| formula | case | functional | initial-state Bader charge of Hf (no core hole) [e] | Bader charge on core-ionised Hf, counting the hole's positive charge [e] | core-hole-induced increase in the adsorbate's Bader electron count (overestimates CT) |
|---|---|---|---|---|---|
| hydroxylated monoclinic HfO2(-111), with 2.3 terminal OH and 2.3 bridging OH per nm² | Hf atom (bonded to 12 C) of intact adsorbed HfCp2Me2, coverage 0.76 per nm² | r²SCAN on r²SCAN+rVV10 geometries | 2.11 | 1.97 | 0.12 |
| bare Mo(110) slab | Hf atom (bonded to 4 O, and to Mo of the surface) of intact adsorbed Hf(OEt)4, areal coverage of 0.65 per square nanometer | r²SCAN on r²SCAN+rVV10 geometries | 2.15 | 1.83 | 1.15 |